r²SCAN on HSE06 geometries gives Mo at a substitutional site in silicon (charge -1, spin 1/2, about D2d symmetry, nucleus: Si with 4 Si at 2.35 to 2.36 Å, 5.94 Å from the atom with the most spin, mean of 4 alike) (remark: the isotropic part lacks core polarization) an isotropic hyperfine constant a(²⁹Si) of -1.56 MHz and an anisotropic ²⁹Si hyperfine constant b (A∥ = a + 2b) of -0.45 MHz.
harmonic transition-state theory on RPBE//rev-vdW-DF2 gives the reaction SiCl2* → SiCl* + Cl* on Ni/Si-terminated NiSi(111) a log10 of the forward rate coefficient in s⁻¹ at 200 °C of 6.6, a log10 of the forward rate coefficient in s⁻¹ at 300 °C of 7.5, a log10 of the forward rate coefficient in s⁻¹ at 400 °C of 8.2, a log10 of the site-normalized backward rate constant in s⁻¹ at unit coverages, 300 °C of 0.7 and a log10 of the reactive sticking probability at 300 °C of 0.0.
r2SCAN meta-GGA predicts that O trapped at a vacancy of Al in TiAlN2 [I41/amd] (O next to 2 Al and 3 Ti and 1 N, host N displaced off the lattice sites, including the vacancy's formation, O taken from O2 gas, removed Al referred to the pure element) (remark: not checked against measurements; a site further from the vacancy may bind it more) has a dissolution energy neglecting zero-point vibrations of 1.65 eV and a ZPE-corrected solution energy of 1.69 eV.
PBE0-D3(BJ)//ωB97X-D3(BJ) predicts that the gas-phase reaction Hf(CH3O)(MeCp)2(CH3) + SiH3NHSiH3 → Hf(N(SiH3)2)(CH3O)(MeCp)(CH3) + MeCpH (second reactant: a molecular model of an imide bridge; surface modeled: silicon nitride; MeCpH: 1-methylcyclopentadiene) (remark: not checked against measurements) has an enthalpy barrier at 298 K with respect to the free reactants on the singlet potential energy surface of 98.9 kJ/mol.
ωB97X-D3(BJ) predicts that gaseous MoFCl⁺ (quartet, cation of: chlorofluoromolybdenum) has an ω_harm (mode 1 of 3, numbered by increasing wavenumber) of 126 1/cm, an ω_harm (mode 2 of 3, numbered by increasing wavenumber) of 496 1/cm and an ω_harm (mode 3 of 3, numbered by increasing wavenumber) of 776 1/cm.
DFT (PBEsol) gives interstitial B in beta-Ga2O3 [C2/m] (in the lowest form on its migration path) (remark: a rival form or path lies close; not checked against measurements) a lowest principal value of the elastic dipole tensor for q = +3, E_F = E_VBM (positive = expansive) of 3.2 eV, a P_2 (principal elastic dipole components ordered P_1 ≤ P_2 ≤ P_3, positive = expansive), q = +3, E_F = E_VBM of 11.5 eV and a largest principal value of the elastic dipole tensor in charge state +3 with the Fermi level at the VBM (positive for lattice expansion) of 13.4 eV.
transition-state theory on optB88-vdW//r²SCAN+rVV10 predicts that dicarbonyl(cyclopentadienyl)cobalt adsorbed on a full inhibitor layer of butanethiol (bound by BuSH → C4H9S* + ½ H2; 5.7 per nm²) on bare Ru(0001) (1.57 nm² cell) (remark: not checked against measurements; with estimated vibrations) has a common logarithm of k_des in s⁻¹ for the molecularly adsorbed species leaving intact at 150 °C of 12.3.
r2SCAN meta-GGA gives an O vacancy near the o-Hf₀.₅Zr₀.₅O₂(100)/a-SiO₂ interface (3.0 Å into the orthorhombic Hf0.5Zr0.5O2 from interface 1, at a site bonded to 2 Hf + 2 Zr, Fermi level at the VBM of orthorhombic Hf0.5Zr0.5O2, against O2 molecules) (remark: one site in one model; a nearby site is lower; a lower state of another sort isn't counted; not checked against measurements) a defect formation energy in charge state +2 of -0.15 eV.
LC-ωPBE-D3(BJ)/SMD//B3LYP-D4 gives the conversion of HCl + SiF₃(N(SiH₃)₂) to SiF₃Cl + SiH₃(NHSiH₃) in water (undissociated molecules at 1 mol/L in pure water, no explicit solvent) (remark: checked against only a few measurements) a Gibbs free energy of reaction at 25 °C of -3.0 kJ/mol.
HSE06 on r²SCAN+rVV10 geometries predicts that Pca2₁ Hf₀.₂₅Zr₀.₇₅O₂ with an uncompensated oxygen-vacancy concentration of 1.56% of the O sublattice (stress-free, one quasi-random Zr24Hf8O63 cell, uniform polarization reversal through the tetragonal structure) (remark: not checked against measurements) has a barrier height for polarization switching of 48.6 meV per formula unit.
RPBE gives interstitial F at the coincidence interface of Al-terminated θ-CuAl2(001) with O-terminated α-quartz SiO2(0001) (one solute atom per 1.08 nm², matched at 3:5 surface cells, rotated by 15°, SiO2 strained by 3.5% and -0.4%) (remark: not checked against measurements; an idealized interface, with no sites tried inside the SiO2; the partner has distorted) a segregation energy of the most favorable segregation site, with respect to an interstitial site in bulk CuAl₂ (negative for binding) of -1.80 eV.
ωB97M-V/SMD//B3LYP-D4 gives the reaction of H₃PO₄ with the Si(OH)₂O(SiH₂O)₂ ring (a cluster representing strained SiO₂) in water that breaks the Si–O bond of Si(OH)₂-O (3 further explicit waters, etchant at 1 mol/L, associative path) (remark: this method missed its lab check) a ΔG_RC relative to isolated reactants (T = 25 °C) of 20.0 kJ/mol, a Gibbs free energy of the first transition state (Si-O bond formation) relative to the separated reactants at 25 °C of 68.4 kJ/mol, a G(first intermediate, adduct) − G(separated reactants) at 25 °C of 52.6 kJ/mol, a G(TS2) − G(separated reactants) for H transfer at 25 °C of 58.8 kJ/mol, a second-intermediate free energy referenced to the free reactants (adduct, 25 °C) of 51.4 kJ/mol and a G_rel of TS3 (breaking Si···O bond, 2 H transfers, zero at separated reactants, 25 °C) of 79.8 kJ/mol.
HSE06 at r²SCAN's lattice predicts that a S atom occupying a N lattice site in beta-silicon nitride (charge +1, C3h symmetry, atom: the defect's S, with 3 Si as neighbours) has a highest local vibrational mode (LVM) frequency with only this atom allowed to move of 503 1/cm.
B2GP-PLYP-D3(BJ)//ωB97X-D3(BJ) predicts that gaseous RuO2H2 (name: dihydridodioxoruthenium) (remark: not checked against measurements; the double hybrid and the other functionals disagree; spin-contaminated) has a vertical ionization potential of 12.17 eV.
ωB97M-V//r²SCAN+rVV10 gives RuO4 adsorbed on bare rutile SnO2(110) (coverage 0.78 per nm², intact) (remark: not checked against measurements; depends on the slab's thickness) an E_ads (negative for stable adsorption) of -1.09 eV.
r²SCAN+rVV10 predicts that a surface Si atom (bonded to 4 Co; 2.9 Å below the surface's top heavy atom; one of 9 alike) of clean Si-Co-Si trilayer-terminated CoSi₂(111) has a length of the shortest silicon–cobalt bond of 2.30 Å and a longest Si–Co bond length of 2.31 Å.
HSE06-D3(BJ)//r²SCAN+rVV10 gives the reaction [C2H3O2]* + HfCp2Cl2 → Cl* + [C2H3O2]Hf(C5H5)2Cl* (HfCp2Cl2 = dichlorobis(cyclopentadienyl)hafnium) at a full inhibitor layer of acetic acid (bound by AcOH + OH* → C2H3O2* + H2O; 6.7 per nm²), less one molecule per cell, on amorphous HfO2 with 6.7 OH per nm² (1.19 nm² cell) (remark: not checked against measurements; one patch of a glass that a learned potential made) an energy of the adsorbed products relative to the separated reactants of 0.27 eV.
ωB97M-V/SMD//B3LYP-D4 gives the aqueous cleavage of the Si-N bond of SiF3-NHSiH3 (a cluster model of silicon nitride) by H2PO4⁻ (3 further explicit waters, etchant at 1 mol/L, associative path) (remark: this method missed its lab check; ωB97M-V's Si-N barriers are far below those from measured etch rates) a ΔG‡ at 25 °C (maximum rise in G from the reactants or any prior minimum) of 39.2 kJ/mol and a common logarithm of the transition-state theory (TST) rate per bond per second in 1 molar etchant at 25 °C of 5.9.
HSE06 hybrid DFT predicts that a near-interfacial C_i defect in the SiO₂-on-4H-SiC(11̄00) structure (0.9 Å into the 4H-SiC from interface 1, bonded to 3 C at charge +2, bonded to 3 C + 1 Si at charge -4) (remark: one site in one model; the defect moves or rebonds away from this site; this method missed its lab check) has an A_iso(C1̄3) at the site of maximum spin density, q = -3 of 65.9 MHz.
ωB97M-V//ωB97X-D3(BJ) predicts that gaseous OsI3 (name: osmium triiodide) has an energy of the relaxed cation relative to the cation at the neutral geometry of -0.22 eV and an energy change on structural relaxation of the anion after vertical electron attachment of -0.50 eV.
scalar-relativistic r²SCAN gives a free pair of neutral lanthanum and hafnium atoms (lowest electronic state found, the interaction energy over the bare nuclei's repulsion) (remark: not checked against measurements) a screening function at an interatomic distance of 0.4 Å of 0.0580, a screening function at an interatomic distance of 0.45 Å of 0.0450, a screening function at an interatomic distance of 0.5 Å of 0.0356, a screening function at an interatomic distance of 0.6 Å of 0.0232, a screening function at an interatomic distance of 0.7 Å of 0.0154 and a screening function at an interatomic distance of 0.8 Å of 0.0104.
harmonic transition-state theory on rev-vdW-DF2 predicts that TiF₄* + H* → TiF₃* + HF* over the Al-terminated γ-TiAl (110) surface (remark: this method missed its lab check on barriers) has a 200 °C forward rate constant per site at unit coverages, log10(k/s⁻¹) of -14.1, a 300 °C forward rate constant per site at unit coverages, log10(k/s⁻¹) of -9.2, a 400 °C forward rate constant per site at unit coverages, log10(k/s⁻¹) of -5.8 and a log10 of the site-normalized backward rate constant in s⁻¹ at unit coverages, 300 °C of 11.7.
DFT (PBEsol) gives polar orthorhombic (Pca21) Hf₀.₅Zr₀.₅O₂ with Y on 6.25% of the cation sites and compensating vacancies on 1.56% of the O sites ((111) film at 0% biaxial strain, one quasi-random Hf15Zr15Y2O63 cell, uniform polarization reversal with the polar and spacer layers swapping roles) (remark: not checked against measurements) a barrier height for polarization switching of 45.7 meV per formula unit, a relative energy of the reversed state (initial state = 0, dopants not redistributed) of 16.7 meV per formula unit and a P_s = ΔP/2 along the c axis of 49.1 μC cm⁻².
r2SCAN meta-GGA predicts that heavily hydrogen-doped In₂O₃ (Ia-3) with 4.17% oxygen-site substitution (1.9×10²¹ cm⁻³) (periodic array of neutral dopants, at the undoped r2SCAN lattice, no spin-orbit coupling) (remark: not checked against measurements) has a change in VBM energy due to doping, with the host atom cores as reference of -0.048 eV, a spectral weight P_Km(k) of the valence band edge state of 94 %, a percentage contribution of hydrogen to the valence band maximum (VBM) of 0.3 %, a CBM shift upon doping, with host-core alignment of 0.446 eV, an unfolded spectral weight of the conduction band minimum of 84 % and a proportion of the CBM wavefunction residing on H of 5.5 %.